gaseous ScEtCl2, name: dichloro(ethyl)scandium; ωB97M-V//ωB97X-D3(BJ); Sc(3d) character of the attached electron's orbital in the anion's rearranged structure 59 %; Sc(4s) character of the attached electron's orbital in the anion's rearranged structure 26 %; weight of the added electron's orbital outside the occupied free-atom shells after rearrangement of the anion 15 %; rms radius of the added electron's orbital after rearrangement of the anion 1.7 Å
amorphous InGaZnO4 of low density (5.53 g/cm³), O atom (bonded to 3 In; 2.94 Å from the defect) at an O vacancy holding one H (charge -1; as H on metal; the missing O was bonded to 3 In and 1 Ga; nearest metals Zn at 1.4 Å, In at 1.8 Å, In at 2.3 Å, Ga at 3.0 Å and Ga at 3.5 Å); r2SCAN (remark: not checked against measurements; a learned potential made the glass; metals trap two of the electrons, and in HSE06 such forms are almost never as stable as charge +1; includes a lasting rearrangement of the glass; without the cell's charged background, about 0.2 eV higher per unit of positive charge; with the core hole its sign may differ); initial-state oxygen 1s core-electron binding energy minus its mean value in the film without defects -0.53 eV; initial-state chemical shift of the O 1s XPS binding energy from the same atom's defect-free value -0.13 eV
Al(CH3)2Cl/GaAs(110) (clean surface), coverage 0.74 per nm², intact; r2SCAN+rVV10; min. d(Al–As), adsorbate Al to surface As 2.55 Å; min. d(Cl–Ga), adsorbate Cl to surface Ga 2.45 Å; largest change in aluminum-chlorine bond length on adsorption 0.174 Å; largest change in aluminum-carbon bond length on adsorption 0.032 Å
beta-Si₃N₄, N vacancy defect adjacent to C replacing Si (Vac_N–C_Si), charge 0, Cs symmetry; RPBE at r2SCAN's lattice; interatomic distance d_C–N from the defect C, averaged over 3 adjacent N atoms 1.460 Å
gas-phase dissociative ionization e⁻ + BMe2(NEtMe) → BMe2⁺ + NEtMe + 2 e⁻; PBE0-D3(BJ)//ωB97X-D3(BJ) (remark: not checked against measurements); reaction threshold energy from thermochemistry at 0 K 11.13 eV
an adlayer of PhEt on Mo(111), 1.55 nm² cell, PhEt: ethylbenzene; RPBE//rev-vdW-DF2 (remark: not checked against measurements); mean adsorption energy (per adsorbate, negative for favorable adsorption) at a surface density of 0.6 nm⁻² -0.07 eV; mean adsorption energy (per adsorbate, negative for favorable adsorption) at a surface density of 1.9 nm⁻² -0.22 eV; mean adsorption energy (per adsorbate, negative for favorable adsorption) at a surface density of 2.6 nm⁻² 0.36 eV; mean adsorption energy (per adsorbate, negative for favorable adsorption) at a surface density of 3.9 nm⁻² 0.70 eV
amorphous Zr₆₁Ni₃₉ with one Zr atom replaced by Sb, mean over sites; r2SCAN (remark: not checked against measurements; a learned potential made the glass; only 1 site gave a value; sites were chosen for an easy hop of the host's atom); E_b(solute–V_Zr), neighbouring pair, positive for attraction 0.34 eV; E_m (hop into adjacent Zr vacancy) 0.60 eV
a-HfO₂ (6.7 OH nm⁻²) with coadsorbed MoF₅* + F* from MoF₆ (one surface O abstracted by Mo in the relaxed structure), reaction MoOF5* + H2 → MoHF5(OH)*, 1.19 nm² cell; optB88-vdW//r2SCAN+rVV10 (remark: not checked against measurements; one patch of a glass that a learned potential made; the precursor's own reaction is doubtful); barrier height measured from the adsorbed state 2.11 eV; TS energy relative to separated reactants 2.02 eV; energy change of reaction from isolated reactants to adsorbed products 1.08 eV
dissociation of adsorbed CH₃N(CH₂)CH₂CH₂N(CH₃)CH₃ into adsorbed CH₃N(CH)CH₂CH₂N(CH₃)CH₃ and H on the Al/Ni-terminated NiAl(110) surface; harmonic transition-state theory on RPBE//rev-vdW-DF2; log10 of the forward rate constant in s⁻¹ at 200 °C 5.1; log10 of the forward rate constant in s⁻¹ at 300 °C 6.5; log10 of the forward rate constant in s⁻¹ at 400 °C 7.5; base-10 logarithm of the per-site reverse rate constant in s⁻¹ at 300 °C and unit coverages 8.4
D022 VAl₃ (space group I4/mmm, No. 139); optB88-vdW//rev-vdW-DF2; enthalpy of formation at 298 K (harmonic approximation) -0.281 eV atom⁻¹
Be-Si co-doped wurtzite GaN with 25% Be and 25% Si on the cation sites, stress-free, one quasi-random Ga24Be12Si12N48 cell, single domain; PBEsol (remark: the same calculation in r2SCAN+rVV10 missed its lab check); piezoelectric coefficient d33 1.9 pm/V; piezoelectric coefficient d31 -0.9 pm/V; piezoelectric coefficient d15 -1.6 pm/V; piezoelectric strain coefficient d33,f of a laterally clamped film, along c 1.48 pm/V
the gas-phase dissociation Mo(EtCp)(CO)2(NO)⁻ → Mo(CO)2(NO)⁻ + EtCp; ωB97M-V//ωB97X-D3(BJ) (remark: not checked against measurements); ΔE of dissociation at 0 K 4.38 eV
L12 NbRh₃, r2SCAN structure; r2SCAN+SOC + Boltzmann transport with a constant mean free path (remark: the same calculation in r2SCAN missed its lab check); ordinary low-field Hall coefficient R_H at 295 K (negative for electrons) 0.964 ×10⁻¹⁰ m³/C
dissociation of adsorbed CHNH into adsorbed CNH and H on the Co/Si-terminated CoSi(100) surface; harmonic transition-state theory on optB88-vdW//rev-vdW-DF2 (remark: the same calculation in rev-vdW-DF2 missed its lab check on barriers); log10 of the forward rate constant in s⁻¹ at 200 °C 5.5; log10 of the forward rate constant in s⁻¹ at 300 °C 7.1; log10 of the forward rate constant in s⁻¹ at 400 °C 8.3; base-10 logarithm of the per-site reverse rate constant in s⁻¹ at 300 °C and unit coverages 6.3
amorphous Ga-Zn-O with Ga:Zn = 1:5, Zn atom (bonded to 4 O at 1.95 to 2.10 Å), defect-free, quenched sample 1; r2SCAN (remark: such values missed their lab check; a learned potential made the glass); ⁶⁷Zn quadrupole coupling C_Q (eQV_zz/h) 17.9 MHz; η_Q 0.59
Ru_4 cluster on the clean Ta-terminated θ-TaN(0001) surface, lowest form found, unreacted with the surface; RPBE (remark: the same calculation in r2SCAN+rVV10 missed its lab check; a larger cell may hold a lower, longer shape); energy released per atom when isolated adatoms aggregate into the cluster (positive if exothermic) -0.36 eV; reaction energy for cluster(N) → cluster(N−1) + isolated adatom, all adsorbed -0.51 eV; energy per atom relative to the bulk metal -0.19 eV; binding energy per atom relative to free atoms (positive = bound) 6.17 eV; energy required to break up into separate 2- and 2-atom clusters on the surface -0.51 eV
the gas-phase dissociative ionization e⁻ + i-Si4H10 → SiH(SiH3)2⁺ + SiH3 + 2 e⁻; PBE0-D3(BJ)//ωB97X-D3(BJ) (remark: not checked against measurements); reaction threshold energy from thermochemistry at 0 K 10.53 eV
cleavage of the Mo–O bond by aqueous Cl⁻ in the MoO₂(OH)-OMoO₂OH cluster model of MoO₃, 3 further explicit waters, etchant at 1 mol/L, a path on which the metal first binds the new group; ωB97M-V/SMD//B3LYP-D4 (remark: this method missed its lab check; includes the metal's uptake of water; the metal may hold too few waters; forms with a further bridge, which can be much lower, were left out); electronic energy of the entrance-channel complex relative to the separated-reactant asymptote -82.6 kJ mol⁻¹; E_el(TS1, Mo-Cl formation) − E_el(separated reactants) -52.9 kJ mol⁻¹; reaction intermediate electronic energy (bond not yet cleaved, incoming non-water group coordinated to the metal, zero at infinitely separated reactants) -67.2 kJ mol⁻¹; electronic energy of the product complex relative to the isolated reactants -58.7 kJ mol⁻¹
gaseous AlHPh, name: hydrido(phenyl)aluminium; binary-encounter-Bethe (BEB) theory on Hartree-Fock orbitals with an ωB97M-V threshold (remark: not checked against measurements); ⟨σ_ion v⟩ for Maxwellian electrons at kT_e = 2 eV 1.1e-15 m³/s; ⟨σ_ion v⟩ for Maxwellian electrons at kT_e = 3 eV 6.1e-15 m³/s; ⟨σ_ion v⟩ for Maxwellian electrons at kT_e = 5 eV 3e-14 m³/s; ⟨σ_ion v⟩ for Maxwellian electrons at kT_e = 10 eV 1.3e-13 m³/s
cluster of 2 Ti atoms on Ru(0001), lowest form found, unreacted with the surface; PBEsol (remark: the same calculation in r2SCAN+rVV10 missed its lab check); energy released per atom when isolated adatoms aggregate into the cluster (positive if exothermic) -0.07 eV; reaction energy for cluster(N) → cluster(N−1) + isolated adatom, all adsorbed -0.13 eV; energy per atom relative to the bulk metal -0.85 eV; binding energy per atom relative to free atoms (positive = bound) 6.67 eV
bare TiN(100), C atom (bonded to H and 2 C; one of 3 alike) of intact adsorbed benzaldehyde, coverage 0.86 per nm²; RPBE ΔSCF on r2SCAN+rVV10 geometries (remark: not checked against measurements); core-level C 1s binding-energy shift (relative to C bonded to H and 2 C in gaseous benzaldehyde, 1.39 and 1.39 Å from its heavy neighbours, after adding the adsorbate-free surface's work function) -3.40 eV
process MoOS(g) + e⁻ → MoS(g) + O⁺(g) + 2e⁻; B2GP-PLYP-D3(BJ)//ωB97X-D3(BJ) (remark: not checked against measurements); reaction threshold energy from thermochemistry at 0 K 20.34 eV
COH* on Co/Si-terminated CoSi₂(110); optB88-vdW//rev-vdW-DF2 (remark: the same calculation in rev-vdW-DF2 missed its lab check); formation energy w.r.t. CH₄(g) + H₂O(g) + H₂(g) 2.05 eV
the reaction Cu(hfac)2(g) + 2 [Al(N(CH3)2)3]2(g) + 4 H2(g) → CuAl2(s) + 2 Al(N(CH3)2)2(hfac)(g) + 8 HN(CH3)2(g), hfac: hexafluoroacetylacetonate; ωB97M(2) with measured sublimation enthalpies and rev-vdW-DF2's formation energy of the solid (remark: the same calculation in ωB97M-V missed its lab check); Δ_rH(298 K) 1.66 eV